{"compound": "Zn2CdMgO4", "space_group": "I-4", "system": "P dopant on an O site (P_O), on 1 of 16 sublattice sites", "method": "HSE06", "remark": "doubtful", "substitution energy [eV]": 5.28}
{"compound": "Zn2Cu4Y3(110) slab", "space_group": "C2/m", "system": "thickness t = 3.9 Å", "method": "PBEsol", "calculated band gap [eV]": 0.00}
{"compound": "Al3FeTi3Si2", "space_group": "P31m", "system": "As dopant on a Si site (As_Si), on 1 of 6 sublattice sites", "method": "HSE06", "N(E) within ~0.4 eV of E_F [states/eV per atom]": 0.473}
{"compound": "Ti2Mg2SrO7", "space_group": "Imm2", "system": "neutral O-site vacancy (V_O) (next to 2 Ti), 24-site supercell", "method": "PBEsol+DMFT", "largest lasting magnetic moment of any d shell in the paramagnetic regime [μB]": 0.100, "maximum equal-time d-shell moment [μB]": 1.251}
{"compound": "CoNbP(010) slab", "space_group": "Pnma", "system": "thickness t = 7.1 Å", "method": "PET-MAD-S 1.6 (machine-learned potential)", "E_surf [J/m2]": 2.68}
{"compound": "Zn3MgSeTe3(010) slab", "space_group": "Cm", "system": "thickness t = 4.3 Å", "method": "HISS", "remark": "doubtful: it includes the strain energy of another functional's geometry", "E_surf [J/m2]": 0.24}
{"compound": "AlPtTa(110) slab", "space_group": "F-43m", "system": "thickness t = 19.1 Å", "method": "PET-OMat-S (machine-learned potential)", "E_surf [J/m2]": 2.21}
{"compound": "WHf2Cr2C5", "space_group": "R-3m", "method": "PBEsol+DMFT", "largest lasting magnetic moment of any d shell in the paramagnetic regime [μB]": 1.440, "maximum equal-time d-shell moment [μB]": 2.327}
{"compound": "Ru5Sc6Ge", "space_group": "Immm", "system": "neutral Ge-on-Ru antisite (Ge_Ru) (site 3 of 3), 24-site supercell", "method": "TM", "N(E) within ~0.4 eV of E_F [states/eV per atom]": 0.426}
{"compound": "AlInAg2Sc4(10-10) slab", "space_group": "R-3m", "system": "thickness t = 5.6 Å", "method": "r²SCAN+D3(BJ)-ATM", "remark": "doubtful: it includes the strain energy of another functional's geometry", "E_surf [J/m2]": 1.49}
{"compound": "Bi2InS4Cl", "space_group": "C2/m", "system": "(010) surface, 7.8 Å film", "method": "r²SCAN+rVV10", "calculated band gap [eV]": 2.63}
{"compound": "TaFeTe3", "space_group": "P2_1/m", "system": "2D form, 1L", "method": "HSE06+D3(BJ)", "calculated band gap [eV]": 0.00}
{"compound": "ZnPdBaSb2(110) slab", "space_group": "P4/nmm", "system": "thickness t = 4.8 Å", "method": "vdW-DF2", "remark": "doubtful: it includes the strain energy of another functional's geometry", "E_surf [J/m2]": 0.50}
{"compound": "Ag2CaLi2As2", "space_group": "R-3m", "method": "PBEsol", "volume [Å^3/atom]": 18.1}
{"compound": "InGeS3", "system": "2D form", "method": "r²SCAN+SOC", "ionization potential (IP) [eV]": 6.60}
{"compound": "Bi2YLa(11-20) slab", "space_group": "R-3m", "system": "thickness t = 6.8 Å", "method": "PBEsol", "work function [eV]": 3.64}
{"compound": "BiInCs2I6", "space_group": "R-3", "method": "r2SCAN", "conduction-band effective mass [m_e]": 0.16}
{"compound": "TiNi3Zn2", "space_group": "P-3m1", "system": "(10-10) surface, 7.1 Å film", "method": "LDA", "N(E) within ~0.2 eV of E_F [states/eV per atom]": 0.758}
{"compound": "AlCu2Pt2", "space_group": "R-3m", "system": "Fe dopant on a Pt site (Fe_Pt), on 1 of 14 sublattice sites", "method": "r2SCAN", "N(E) within ~0.4 eV of E_F [states/eV per atom]": 0.515, "spin polarisation of the electronic states near the Fermi level [%]": -6.81, "net spin magnetization integrated over the cell [μB]": 4.244, "largest atomic spin magnetic moment [μB]": 3.492}
{"compound": "Al3MoNb12", "space_group": "Pmmm", "method": "r²SCAN+SOC", "N(E) within ~0.4 eV of E_F [states/eV per atom]": 0.947}
{"compound": "Ti2ScCaBa2O9", "space_group": "P-3m1", "method": "LDA", "N(E) within ~0.4 eV of E_F [states/eV per atom]": 0.491}
{"compound": "InGa2Sb3", "space_group": "Cmc21", "system": "(110) surface, 13.0 Å film", "method": "r2SCAN", "conduction band minimum below the vacuum level [eV]": 3.79}
{"compound": "Nb2MoWS6Se2", "space_group": "P1", "method": "HSE06+D3(BJ)", "remark": "doubtful: it includes the strain energy of another functional's geometry", "ΔE_f [eV atom⁻¹]": -1.05}
{"compound": "Ga3NiIr2Ti3(10-10) slab", "space_group": "P-62m", "system": "thickness t = 12.3 Å", "method": "PBEsol", "E_surf [J/m2]": 2.58}